With PBEsol+DMFT at 600 K, paramagnetic, we obtain for LiIr2O6 (No. 136) (double counting: following, bands: pbesol, kelvin: 600) a paramagnet's gap by DMFT of 0.0 eV, a mass enhancement by DMFT of 1.17, an electronic heat capacity coefficient γ by DMFT, per formula unit of 13.7 mJ/(mol K²), a paramagnet's largest lasting local moment along one axis by DMFT of 0.20 μB and a largest instantaneous local moment along one axis by DMFT of 1.55 μB. With r2SCAN+DMFT at 600 K with a fixed double counting, paramagnetic, we obtain for Ti4GaN2 (No. 63) (double counting: fixed, bands: r2scan, kelvin: 600) a paramagnet's gap by DMFT of 0.0 eV and a mass enhancement by DMFT of 1.18.